Computed values

1. Zn$_{9}$Mg$_{2}$Ca (space group C2/m), (100) surface, thickness t = 8.5 Å: r²SCAN mean distance to the closest neighbouring atom 2.640 Å, vertical distance between the film's topmost and bottommost nuclei 7.281 Å, minimum distance between any two atoms 2.481 Å
2. CdMgSSe (space group Pmn2$_{1}$), (100) surface, thickness t = 10.4 Å: HSE06 mean distance to the closest neighbouring atom 2.475 Å, vertical distance between the film's topmost and bottommost nuclei 8.964 Å, minimum distance between any two atoms 2.362 Å
3. PdRu$_{5}$Zr$_{6}$ (space group Immm), (001) surface, thickness t = 6.9 Å: r²SCAN mean distance to the closest neighbouring atom 2.760 Å, vertical distance between the film's topmost and bottommost nuclei 4.733 Å, minimum distance between any two atoms 2.691 Å
4. AlGa$_{2}$AsTe$_{3}$ (space group Cm), (010) surface, thickness t = 8.2 Å: HSE06 mean distance to the closest neighbouring atom 2.497 Å, vertical distance between the film's topmost and bottommost nuclei 7.877 Å, minimum distance between any two atoms 2.401 Å
5. Co$_{5}$TaTi$_{4}$ (space group P4/mmm), (110) surface, thickness t = 8.2 Å: r²SCAN (remark: doubtful) mean distance to the closest neighbouring atom 2.499 Å, vertical distance between the film's topmost and bottommost nuclei 6.506 Å, minimum distance between any two atoms 2.384 Å
6. HfTiCu (space group I4mm), (110) surface, 8.6 Å film: r²SCAN mean distance to the closest neighbouring atom 2.595 Å, vertical distance between the film's topmost and bottommost nuclei 6.445 Å, minimum distance between any two atoms 2.508 Å
7. AgAu$_{5}$Pd$_{6}$ (space group P2/m), (001) surface, thickness t = 20.6 Å: r²SCAN mean distance to the closest neighbouring atom 2.823 Å, vertical distance between the film's topmost and bottommost nuclei 18.56 Å, minimum distance between any two atoms 2.812 Å
8. RuCo2Cu (space group I-4m2), (100) surface, 5.3 Å film: r²SCAN mean distance to the closest neighbouring atom 2.527 Å, vertical distance between the film's topmost and bottommost nuclei 3.615 Å, minimum distance between any two atoms 2.519 Å